DFT results

Q: What does PBEsol give for cubic perovskite BaNbO3 in Pm-3m?
A: The theoretical density is 6.810 g/cm³, the average nearest-neighbor distance ⟨d_NN⟩ is 2.208 Å and the mean bond length at the Ba site for 12-fold coordination is 2.884 Å.